{"compound": "SnO2 (P42/mnm) at a substitutional Cl doping level of 8.6×10²⁰/cm³ (1.56% of O positions)", "system": "periodic array of neutral dopants, at the undoped r2SCAN lattice, site symmetry mm2", "method": "r²SCAN", "remark": "not checked against measurements; another form is close in energy, and other methods may prefer it", "mean nearest-neighbour distance of chlorine [Å]": 2.381, "minimum nearest-neighbor bond length d_min of Cl [Å]": 2.344, "longest Cl nearest-neighbor bond length [Å]": 2.400, "Cl off-center displacement [Å]": 0.08, "⟨dNN⟩ of the replaced atom in the pure host [Å]": 2.064, "mean linear eigenstrain of the cell [%]": 0.549}
{"compound": "cubic perovskite strontium titanate", "system": "lithium incorporated on the strontium sublattice (Li_Sr)", "method": "DD-RSH-CAM", "remark": "this method missed its lab check", "(-/+) defect level above the top of the valence band [eV]": 1.17, "(-/+) defect level below the bottom of the conduction band [eV]": 3.09}
{"compound": "the Ta vacancy on Si/Ta-terminated CuAl2-type Ta2Si(101)", "system": "ideal cut, lowest-energy termination", "method": "r²SCAN + transition-state theory with r²SCAN vibrations", "remark": "this method missed its lab check on pure metals' adatoms; uses lower magnetic states in which it wasn't relaxed; this ideal face wouldn't be stable in equilibrium", "log₁₀(D∥ / cm² s⁻¹) of the defect at 300 °C, parallel to [-1-11]": -24.5}
{"compound": "Si(111) with one F on each top Si atom", "system": "etch step (*Si)SiF3 + F(g) → *Si• + SiF4(g) (F• breaking the last Si-Si back bond; once the site has reacted with 2 F2), 1.15 nm² cell", "method": "HSE06-D3(BJ)//r²SCAN+rVV10", "remark": "this method missed its lab check on barriers; an adsorbed atom starts beneath the surface; its electronic state is in doubt; no saddle was found; semilocal DFT tends to lower or remove radicals' barriers", "maximum energy climb along the path through desorption, from any state to a later one [eV]": 0.34}
{"compound": "α-cristobalite SiO2(101) with 4.9 single silanols per nm²", "system": "reaction O-H* + AlCl3 → O-AlCl2* + HCl (first ligand exchange), 1.63 nm² cell", "method": "transition-state theory on ωB97M-V//r²SCAN+rVV10 with a CCSD(T) cluster correction", "remark": "r2SCAN+rVV10 missed its lab check on barriers; a lower path may exist", "log k (base 10, s⁻¹) referenced to the adsorbed state, T = 100 °C": 3.5, "log k (base 10, s⁻¹) referenced to the adsorbed state, T = 200 °C": 5.3, "log k (base 10, s⁻¹) referenced to the adsorbed state, T = 300 °C": 6.4, "log k (base 10, s⁻¹) referenced to the adsorbed state, T = 400 °C": 7.3}
{"compound": "low-density a-InGaZnO4 model with ρ = 5.53 g·cm⁻³", "system": "O atom (bonded to 1 Ga and 3 Zn; 3.95 Å from the defect) at an O vacancy (charge 0; the missing O was bonded to 1 In, 1 Ga and 1 Zn; nearest metals Ga at 1.5 Å, Zn at 1.7 Å, In at 2.1 Å, Ga at 2.8 Å and Ga at 3.3 Å)", "method": "r²SCAN", "remark": "such values missed their lab check; a learned potential made the glass", "electric quadrupole coupling constant C_Q of the O-17 nucleus [MHz]": -3.97, "asymmetry parameter of the nuclear quadrupole interaction": 0.59}
{"compound": "the reaction Ir(EtCp)(cod)* → Ir(cyclo[CCH2CH2CHCHCH2CH2CH])(EtCp)* + H* on Ir(111) precovered with 0.6 (EtCp) per nm²", "system": "1.61 nm² cell, cod: 1,5-cyclooctadiene", "method": "rev-vdW-DF2", "remark": "this method missed its lab check on clean surfaces' barriers", "ETS − EIS, with the adsorbed reactant as initial state [eV]": 0.55}
{"compound": "gas-phase reaction BCl2(acac) → BCl2 + acac", "system": "acac: acetylacetonato", "method": "ωB97M(2)//PBE0-D3(BJ)", "remark": "not checked against measurements", "reaction enthalpy for bond cleavage at 298 K [kJ/mol]": 566.2}
{"compound": "zinc-blende SiGe", "space_group": "F-43m", "system": "interstitial C, an ordered alloy, charge +1, C2v symmetry", "method": "r²SCAN", "average distance between the defect C and its 2 neighbouring Si atoms in a supercell of 64 lattice sites sampled at a single k-point [Å]": 1.836, "total spin magnetic moment [μ_B]": 1}
{"compound": "β-Si3N4(0001) slab whose surface carries 6.0 F atoms and 6.0 NH species per nm²", "system": "reaction Si* + F* + SiI4(g) → SiI* + SiFI3(g) at a top Si atom (originally bonded to 3 N and 1 F), 1.50 nm² cell", "method": "ωB97M-V//r²SCAN+rVV10", "remark": "not checked against measurements", "reaction energy for uptake of the ligand [eV]": 0.26}
{"compound": "H loss from CH3CCH* to give CH2CCH* and H* on the Si-terminated (10-11) facet of hexagonal-phase MoSi2", "method": "harmonic transition-state theory on r²SCAN+rVV10//rev-vdW-DF2", "remark": "the same calculation in rev-vdW-DF2 missed its lab check on barriers", "log₁₀ of the forward rate constant kf (s⁻¹) at 200 °C": 7.1, "log₁₀ of the forward rate constant kf (s⁻¹) at 300 °C": 8.1, "log₁₀ of the forward rate constant kf (s⁻¹) at 400 °C": 8.8, "log10 of the reverse reaction rate per site in s⁻¹ at unit coverages and 300 °C": 7.0, "log₁₀ of the surface reaction probability per collision from the gas phase at 300 °C": 0.0}
{"compound": "TiO2 crystallized in the anatase phase", "system": "(100) film at +2% biaxial strain, space group Imma, the ideal anatase cell's axes", "method": "PBEsol", "remark": "not checked against measurements", "lattice constant a [Å]": 3.706, "cell parameter along the b axis [Å]": 3.845, "length of lattice vector c [Å]": 9.744, "V/f.u. [Å^3]": 34.71}